Formula	Symmetry	Theory	Modulus of rigidity [GPa]	Elastic modulus [GPa]
Na2Ba3O4	R-3m	r2SCAN+rVV10	37	95